At the GGA-PBEsol level, Nb(Al) in α-Al2O3 (space group R-3c, No. 167) (defect charge -1, spin magnetic moment 3 μB) shows an on-site force constant of Nb along the softest direction of 24.2 eV/Å², an intermediate principal value of the onsite force-constant tensor Φii of the niobium atom of 29.7 eV/Å² and a largest eigenvalue of the on-site force-constant matrix of Nb of 29.7 eV/Å².
According to HSE06 hybrid DFT, Nb(C) in 4H-SiC (4H, C(k) site, q = +2, 1 unpaired e⁻, off-center Nb) (remark: from a small supercell, whose images affect the defect strongly) has an on-site force constant of Nb along the softest direction of 16.9 eV/Å², an intermediate principal value of the onsite force-constant tensor Φii of the niobium atom of 21.6 eV/Å² and a largest eigenvalue of the on-site force-constant matrix of Nb of 36.1 eV/Å².